Simulation summary

1. ScSiS3 in P-31m: PET-OMAD-S+D3(BJ) (machine-learned potential) E_f -1.37 eV atom⁻¹
2. SnIn4Au3 in P4mm: rSCAN (remark: doubtful: it includes the strain energy of another functional's geometry) E_f -0.06 eV atom⁻¹
3. C7H9NO2S in P1, pressure: 2 GPa: r2SCAN+rVV10 calculated energy gap 4.21 eV
4. Al5B2P2As5 in R3m: DFT-PBEsol V/N 19.5 Å^3/atom
5. LiPtSr2 in R3m: DFT-r2SCAN density of states N(E) averaged over approximately E_F ± 0.2 eV 0.640 states/eV per atom
6. GaAl4N5 in I-4: PBEsol+D3 (remark: doubtful) effective mass of electrons 0.37 mₑ
7. Al2InTlPo4 in P4/mcc: r2SCANh calculated energy gap 0.50 eV
8. Cu2BaGeS4 in I-42m: MACE-MPA-0 (machine-learned potential) elastic stiffness c11 69.90 GPa, elastic stiffness c12 70.80 GPa, elastic stiffness c13 41.78 GPa, elastic stiffness c33 49.97 GPa, elastic stiffness c44 20.50 GPa
9. RuTi3 in Fm-3m, pressure: 10 GPa: DFT-r2SCAN magnetic moment 0.68 μ_B/atom
10. Ba2SrRhSe6 in Fm-3m: PET-OMat-S (machine-learned potential) (remark: without LO-TO splitting) highest Γ-point phonon frequency 235 1/cm
11. In2Se5 in Cc, under uniaxial strain of -3% in the [100] direction, other dimensions fixed: rev-vdW-DF2 calculated smallest direct gap 1.034 eV
12. Ag3AlF8 in C222, +1% uniaxial strain along [100]: DFT-r2SCAN density of states N(E) averaged over approximately E_F ± 0.4 eV 0.484 states/eV per atom, E(ε) − E(0) 0.005 meV per atom, uniaxial tensile stress (negative in compression) 0.282 GPa